Crystal	Case	Functional	Remark	Molecular adsorption energy (negative if bound) [eV]
methylated amorphous SiO2 (a model of SiOCH), with 2.8 Si-CH3 and 1.4 OH per nm²	(1-ethyl-1,4-cyclohexadiene)(ethylbenzene)ruthenium adsorbed on a full inhibitor layer of (dimethylamino)trimethylsilane (bound by SiMe3(NMe2) + H* → SiC3H9* + C2H7N; 0.7 per nm²), 1.45 nm² cell	ωB97M-V//r2SCAN+rVV10	not checked against measurements; crowded by its periodic images; one patch of a glass that a learned potential made; the slab may have a lower form	-0.90